According to r²SCAN+rVV10, Sn2SeS (space group P21/m, #11) (T = 300 K) has a κ_L ∥ a (within one 100 nm grain) of 1.0 W/mK, a phonon thermal conductivity in the b direction inside one 100 nm grain of 2.4 W/mK and a c-axis κ_ph within one 100 nm crystallite of 0.67 W/mK.
At the DFT (r2SCAN) level, Ca2BiGaO6 (space group P21/c) (at 600 K) shows a κ_L ∥ a (within one 100 nm grain) of 1.9 W/mK, a phonon thermal conductivity in the b direction inside one 100 nm grain of 2.0 W/mK and a c-axis κ_ph within one 100 nm crystallite of 2.0 W/mK.